Simulation summary

r2SCAN with a full core hole run on am-InGaZnO4, O atom (neighbours Ga at 1.88 Å (which has 4 O), Zn at 2.04 Å (4 O), In at 2.11 Å (5 O), Zn at 2.37 Å (4 O); 2.05 Å from the defect) at an O vacancy (charge +2; the missing O was bonded to 2 In and 2 Zn; nearest metals Zn at 2.1 Å, In at 2.3 Å, In at 2.4 Å, Zn at 2.6 Å and Ga at 3.2 Å), broadened by 1 eV, energy scale aligned to the experimental peak of ZnO (remark: such values missed their lab check; a learned potential made the glass) finished: O K-edge absorption onset at a cross section of 0.25 Mb = 531.97 eV, centroid energy of the O K-edge absorption spectrum between 528 and 548 eV = 538.35 eV, O K-edge XAS peak position (1st of 2 peaks) = 534.0 eV, O K-edge absorption peak energy (2nd of 2 peaks) = 538.1 eV